A (10-10) slab of AlTi₂C MAX phase (8.0 Å thin film) was studied in DFT (PBE), where its electronic DOS in a window of about ±0.2 eV centered on the Fermi energy equals 0.702 states/eV per atom.

Within DFT (PBEsol), ZnCdSrAs₂ (P3m1) is found to have a V/N of 23 Å^3/atom.

Within DFT-LDA, a free-standing 2D crystal of BiSn₂Sb₃Te₈ (Pm) (1L nanosheet) is found to have a heat of formation of -0.1 eV per atom.

In the lab, As2Se3 (phase not stated) shows a formation enthalpy of -102.6 kJ/mol. As₂Se₃ (C2/m) was studied in DFT-LDA (remark: doubtful: it includes the strain energy of another functional's geometry), where its heat of formation equals -0.1 eV per atom.

A (110) slab of TaTiSi₄ (F222) (4.1 Å thin film) was studied in r2SCAN meta-GGA, where its surface formation energy equals 2.1 J/m^2.

Within r²SCAN+D3(BJ)-ATM, a (110) slab of AlScN₂ (P4/mmm) (19.3 Å thin film) is found to have an electron affinity χ of 2.3 eV.

Within DFT (PBEsol), a neutral missing P atom (VP) in TiP (Fm-3m) (32 atoms per supercell) is found to have an electronic DOS in a window of about ±0.4 eV centered on the Fermi energy of 0.630 states/eV per atom.

Y₄TaSbNb₂O₁₆ (C2) was studied in DFT (PBE) (remark: doubtful: it includes the strain energy of another functional's geometry), where its mixing enthalpy with respect to C2 Y₂TaNbO₈ and C2 Y₂SbNbO₈ equals 0.199 meV/atom.